DFT results

When monoclinic InB3P2As2 [Cm, No. 8] is calculated with DFT-r2SCAN, the computed direct gap E_g,dir is 0.715 eV.
When monoclinic Sn2BaO3 [C2/c, No. 15] is calculated with r²SCAN+D3(BJ)-ATM, the computed direct gap E_g,dir is 1.872 eV.